Simulation summary

Q: What does HSE06 on r2SCAN geometries give for an O atom (bonded to 2 In and 1 Zn; 2.81 Å from the defect) at an O vacancy holding one H (charge -1; as H on metal; the missing O was bonded to 1 In, 1 Ga and 1 Zn; nearest metals Zn at 2.0 Å, In at 2.1 Å, Ga at 2.2 Å, Ga at 2.6 Å and Ga at 2.9 Å) in am-InGaZnO4 (remark: such values missed their lab check; a learned potential made the glass; it may ionize in a larger cell; metals trap two of the electrons, and in HSE06 such forms are almost never as stable as charge +1)?
A: The ¹⁷O QCC (C_Q) is 5.69 MHz.